Formula; Symmetry; Case; Theory; Remark; Result
CoSi₂ (cobalt disilicide); Fm3̄m; cubic fluorite, compressed along [100] with the remaining strain components free to relax; r2SCAN; past the first instability in r2SCAN; "Si–Si distance for the most elongated neighbor pair under 26% compressive strain 2.954 Å; Si–Si distance for the most elongated neighbor pair under 28% compressive strain 2.995 Å; Si–Si distance for the most elongated neighbor pair under 30% compressive strain 3.038 Å"
Ga₂O₃ (amorphous); -; "O vacancy (charge +1; the missing O was bonded to 3 Ga; nearest metals Ga at 1.9 Å, Ga at 2.3 Å, Ga at 2.9 Å, Ga at 3.2 Å and Ga at 3.5 Å)"; LAK on r2SCAN geometries; "not checked against measurements; a learned potential made the glass; this form is never the stable one in HSE06"; "root-mean-square width of the entire electron spin resonance spectrum arising from indium, gallium and hydrogen hyperfine interactions 166.2 mT; standard deviation of the full EPR spectrum due to In, Ga and H hyperfine splittings excluding the largest-contributing nucleus 1.8 mT; normalized participation ratio of the spin density (~180-atom cell) 0.019"
Zn at the (101̄2)[12̄10] symmetric tilt grain boundary of hcp Ru; -; solute coverage of one atom per 0.69 nm²; r2SCAN; not checked against measurements; solute segregation energy at the as-cleaved fracture surface, no redistribution to more stable sites, relative to a substitutional site in bulk Ru (negative means attraction to the surface) -1.10 eV
amorphous InGaZnO4 with 6.9 OH per nm²; -; "tricarbonyl(trimethylenemethane)ruthenium adsorbed on a full inhibitor layer of butanethiol (bound by BuSH + OH* → C4H9S* + H2O; 5.2 per nm²), 1.16 nm² cell"; transition-state theory on HSE06-D3(BJ)//r2SCAN+rVV10; "not checked against measurements; one patch of a glass that a learned potential made; the slab has a lower form; with estimated vibrations"; base-10 logarithm of the rate constant for desorption of the intact molecule in s⁻¹ at 150 °C 12.6
amorphous phase of MgSiO₃; -; reaction Si-O + NH3 → Si-NH2 + H-O of one molecule with one Si-O bond, typical-bond average, N = 3; r2SCAN on r2SCAN+rVV10 geometries; "barely checked against measurements; a learned potential made the glass; probably about 0.2 eV too low, to judge by coupled cluster on molecules; the search is unsure in glasses with a metal; at some sites the attacked bond doesn't fully break; includes the molecule's move from another atom, where it may react more easily"; activation energy relative to the molecule's lowest-energy state next to the bond 2.38 eV
gas-phase dissociation Al(vinyl)Cl → AlCl + C2H3; -; -; ωB97M-V//ωB97X-D3(BJ); not checked against measurements; BDE at 0 K 1.64 eV
amorphous SiO₂ film surface with an areal OH density of 4.1/nm²; -; "reaction Mo(cht)(CO)3 → Mo(cht)(CO)2* + CO (Mo(cht)(CO)3 = tricarbonyl(cycloheptatriene)molybdenum) at a full inhibitor layer of trimethoxy(propyl)silane (bound by Si(nPr)(OMe)3 + H* → SiC5H13O2* + CH4O; 2.8 per nm²), less one molecule per cell,, at a gas pressure of 10 Pa, in a 1.45 nm² simulation cell"; transition-state theory on rev-vdW-DF2//r2SCAN+rVV10; "not checked against measurements; from a constrained structure, not a true saddle; one patch of a glass that a learned potential made; the slab has a lower form; with estimated vibrations"; "log₁₀ of the net reaction rate per surface site (s⁻¹) at 150 °C, side reactions ignored -10.4; log₁₀ of the net reaction rate per surface site (s⁻¹) at 250 °C, side reactions ignored -8.6; log₁₀ of the net reaction rate per surface site (s⁻¹) at 350 °C, side reactions ignored -7.4"
the gas-phase reaction Be(NH2)2 → Be(NH2) + NH2; -; -; a collision-limit estimate on PBE0-D3(BJ); not checked against measurements; "log10 k∞ (s⁻¹), upper bound, 200 °C -33.7; log10 k∞ (s⁻¹), upper bound, 300 °C -24.6; log10 k∞ (s⁻¹), upper bound, 400 °C -18.3"